With transition-state theory on rev-vdW-DF2//r2SCAN+rVV10, we obtain for H2O adsorbed on a full inhibitor layer of benzotriazole (bound by benzotriazole + OH* → C6H4N3* + H2O; 4.2 per nm²) on amorphous HfO₂ with 6.7 OH per 100 Å² of surface (1.19 nm² surface unit cell) (remark: r2SCAN+rVV10 missed its lab check on layers' densities and losses; one patch of a glass that a learned potential made) a molecular desorption activation energy from the local Arrhenius slope at 250 °C of 0.82 eV, a log10[k_des,mol (s⁻¹)] at 150 °C of 6.8, a log10[k_des,mol (s⁻¹)] at 250 °C of 8.7, a log10[k_des,mol (s⁻¹)] at 350 °C of 9.9 and a log10[k_des,mol (s⁻¹)] at 450 °C of 10.8. Calculations on bis(hexafluoroacetylacetonato)copper adsorbed on a full inhibitor layer of (dimethylamino)trimethylsilane (bound by SiMe3(NMe2) + H* → SiC3H9* + C2H7N; 2.8 per nm²), less one molecule per cell, on amorphous SiO₂ with 4.1 OH per 100 Å² of surface (1.45 nm² surface unit cell) with transition-state theory on HSE06-D3(BJ)//r2SCAN+rVV10 (remark: not checked against measurements; one patch of a glass that a learned potential made; the slab has a lower form; with estimated vibrations) yield a molecular desorption activation energy from the local Arrhenius slope at 250 °C of 0.77 eV, a log10[k_des,mol (s⁻¹)] at 150 °C of 9.3, a log10[k_des,mol (s⁻¹)] at 250 °C of 11.0 and a log10[k_des,mol (s⁻¹)] at 350 °C of 12.2.